{"compound": "Cs2HfCl2I4", "space_group": "C2/m", "method": "DFT (r2SCAN)", "mean electronic relative permittivity": 3.474, "long-wavelength refractive index (mean over directions)": 1.864}
{"compound": "ScIn3O6", "space_group": "R3", "method": "HLE16", "mean electronic relative permittivity": 4.035, "long-wavelength refractive index (mean over directions)": 2.009, "birefringence (extraordinary less ordinary index)": -0.054}
{"compound": "K2HgBrCl3", "space_group": "Cm", "method": "DFT (r2SCAN)", "mean electronic relative permittivity": 2.989, "long-wavelength refractive index (mean over directions)": 1.729}
{"compound": "Rb2InLaS4", "space_group": "P2/m", "method": "DFT (PBEsol)", "remark": "doubtful", "mean electronic relative permittivity": 5.509, "long-wavelength refractive index (mean over directions)": 2.347}
{"compound": "RbBiTe2", "space_group": "R-3m", "method": "DFT (PBEsol)", "remark": "doubtful", "mean electronic relative permittivity": 11.59, "long-wavelength refractive index (mean over directions)": 3.404}
{"compound": "SrBaNBr", "space_group": "R-3m", "method": "r2SCAN+D3(BJ)", "mean electronic relative permittivity": 4.800, "long-wavelength refractive index (mean over directions)": 2.191}
{"compound": "RbScO2", "space_group": "I-42d", "system": "pressurized to 3 GPa", "method": "DFT-LDA", "mean electronic relative permittivity": 3.366, "long-wavelength refractive index (mean over directions)": 1.835, "birefringence (extraordinary less ordinary index)": -0.054}
{"compound": "Mg4GeSe5", "space_group": "I4/m", "method": "DFT (PBEsol)", "remark": "doubtful: two programs disagree under PBEsol", "mean electronic relative permittivity": 11.10, "long-wavelength refractive index (mean over directions)": 3.332}
{"compound": "RbHI2", "space_group": "I4/mcm", "system": "with the lattice vectors of CsHI2", "method": "EV93", "mean electronic relative permittivity": 2.929, "long-wavelength refractive index (mean over directions)": 1.712, "birefringence (extraordinary less ordinary index)": -0.240}
{"compound": "Be2PN3", "space_group": "Cmc21", "system": "pressurized to 10 GPa", "method": "DFT-LDA", "mean electronic relative permittivity": 4.606, "long-wavelength refractive index (mean over directions)": 2.146}
{"compound": "TiAuGa", "space_group": "F-43m", "method": "DFT (PBEsol)", "remark": "doubtful", "mean electronic relative permittivity": 24.54, "mean lattice thermal conductivity at 300 K [W/(m K)]": 23.67, "mean lattice thermal conductivity at 300 K with a single isotope of each element [W/(m K)]": 23.86, "long-wavelength refractive index (mean over directions)": 4.954}
{"compound": "Sc3InY2N6", "space_group": "P3m1", "method": "DFT (PBEsol)", "remark": "doubtful", "mean electronic relative permittivity": 11.09, "mean lattice thermal conductivity at 300 K [W/(m K)]": 8.837, "lattice thermal conductivity across the c axis at 300 K [W/(m K)]": 10.06, "lattice thermal conductivity along the c axis at 300 K [W/(m K)]": 6.383, "mean lattice thermal conductivity at 300 K with a single isotope of each element [W/(m K)]": 8.841, "long-wavelength refractive index (mean over directions)": 3.330}
{"compound": "Ba2SrCaTe4", "space_group": "I4/mmm", "method": "DFT (PBEsol)", "mean electronic relative permittivity": 6.431, "long-wavelength refractive index (mean over directions)": 2.536, "birefringence (extraordinary less ordinary index)": -0.001}
{"compound": "RbCsIn2Se4", "space_group": "P-6m2", "method": "DFT (PBEsol)", "remark": "doubtful", "mean electronic relative permittivity": 6.998, "long-wavelength refractive index (mean over directions)": 2.645}
{"compound": "zirconium molybdate", "space_group": "Pmn21", "system": "ε_biax = -1.6% in the (001) plane", "method": "r2SCAN+D3(BJ)-ATM", "mean electronic relative permittivity": 3.504, "long-wavelength refractive index (mean over directions)": 1.872}
{"compound": "Cs2PbGeBr6", "space_group": "R-3", "system": "pressurized to 3 GPa", "method": "DFT (r2SCAN)", "remark": "doubtful", "mean electronic relative permittivity": 5.712, "long-wavelength refractive index (mean over directions)": 2.390}
{"compound": "Al5P3Sb2", "space_group": "I-4m2", "method": "DFT (PBEsol)", "remark": "doubtful", "mean electronic relative permittivity": 10.18, "long-wavelength refractive index (mean over directions)": 3.190}
{"compound": "BaLaNO", "space_group": "R3m", "method": "PBEsol+D4", "remark": "doubtful", "mean electronic relative permittivity": 6.905, "long-wavelength refractive index (mean over directions)": 2.628}
{"compound": "Fr2LuAgBr6", "space_group": "Fm-3m", "method": "DFT (r2SCAN)", "mean electronic relative permittivity": 3.435, "long-wavelength refractive index (mean over directions)": 1.853, "birefringence (extraordinary less ordinary index)": 0.000}
{"compound": "magnesium telluride", "space_group": "P42/mnm", "system": "pressurized to 1.5 GPa", "method": "DFT (r2SCAN)", "mean electronic relative permittivity": 4.794, "long-wavelength refractive index (mean over directions)": 2.190, "birefringence (extraordinary less ordinary index)": 0.000}
{"compound": "Cs2Sr2PAs", "space_group": "P4mm", "method": "DFT (r2SCAN)", "mean electronic relative permittivity": 5.360, "long-wavelength refractive index (mean over directions)": 2.315}
{"compound": "Cu2CdCl4", "space_group": "P-42m", "method": "DFT (r2SCAN)", "remark": "doubtful", "mean electronic relative permittivity": 3.824, "long-wavelength refractive index (mean over directions)": 1.956}
{"compound": "Na3Sr3AsSb2", "space_group": "P-62m", "method": "DFT (PBEsol)", "remark": "doubtful", "mean electronic relative permittivity": 9.346, "long-wavelength refractive index (mean over directions)": 3.057}
{"compound": "LiCa2PSe", "space_group": "P4/mmm", "method": "DFT (PBEsol)", "remark": "doubtful", "mean electronic relative permittivity": 7.137, "long-wavelength refractive index (mean over directions)": 2.672}